Simulation summary

Formula; System; Theory; Remark; Adsorption energy relative to that on the clean surface (positive = destabilized) [eV]
CH3CH2O on Ru(0001) with 1.3 DMBD nm⁻² preadsorbed; 1.59 nm² cell, dmbd: 2,3-dimethylbutadiene; rev-vdW-DF2; "this method missed its lab check on clean surfaces; the clean surface's cell may differ in width"; 0.13
SiH2Cl2 adsorbed on Si-terminated Mo3Si(110) precovered with 8.9 Cl per nm²; 1.35 nm² cell; optB88-vdW//rev-vdW-DF2; "the same calculation in rev-vdW-DF2 missed its lab check on clean surfaces; it may split as it lands; an adsorbed state may be short-lived; it binds differently on the clean surface"; 1.08
MoCl4 adsorbed on Mo(110) with an Al precoverage of 14.3 nm⁻²; cell cross-section 1.12 nm^2; rev-vdW-DF2; "this method missed its lab check on clean surfaces; it may split as it lands; an adsorbed state may be short-lived"; 2.14
AlH3(N(CH3)3) adsorbed on Ir(111) precovered with 3.1 acac per nm²; 1.61 nm² cell, acac: acetylacetonate; rev-vdW-DF2; "this method missed its lab check on clean surfaces; a bond is so stretched that an adsorbate may be little more than its pieces; the layer rearranges into a higher form than its reference, and a lower one may exist; an adsorbed state may be short-lived; it may split as it lands; the layer has a lower arrangement that the search missed; the search may have missed a lower arrangement of the layer; the clean surface's cell may differ in width"; 0.97
adsorbed HCOO on Rh(211) bearing 1.7 preadsorbed 1,1,1,5,5,5-hexafluoroacetylacetonate (hfac) groups per nm²; 1.78 nm² cell, hfac: hexafluoroacetylacetonate; rev-vdW-DF2; "this method missed its lab check on clean surfaces; the layer has a lower arrangement that the search missed; the search may have missed a lower arrangement of the layer; the clean surface's cell may differ in width"; -0.03
SiH2Cl2 surface species on the silicon termination of C54-TiSi2(111) with CH3CH(CH3)O preadsorbed at an areal density of 4.4 nm⁻²; cell cross-section 1.36 nm^2; r2SCAN+rVV10//rev-vdW-DF2; "the same calculation in rev-vdW-DF2 missed its lab check on clean surfaces; the surface itself rearranges; the layer rearranges into a lower form than its reference; an adsorbed state may be short-lived; the search may have missed a lower arrangement of the layer; it binds differently on the clean surface"; 0.21
Ni(CO)4 adsorbed on Ni/Si-terminated NiSi(111) precovered with 2.6 N(CH3)2 per nm²; 1.16 nm² cell; optB88-vdW//rev-vdW-DF2; "the same calculation in rev-vdW-DF2 missed its lab check on clean surfaces; an adsorbed state may be short-lived; it binds differently on the clean surface"; 0.61
Sc(Me-amd)Cp2 adsorbed on Al/Sc-terminated Al3Sc(111) precovered with 6.9 CH3 per nm²; 2.03 nm² cell, Me-amd: N,N'-dimethylacetamidinate; RPBE//rev-vdW-DF2; "the same calculation in rev-vdW-DF2 missed its lab check on clean surfaces; it binds differently on the clean surface"; 0.30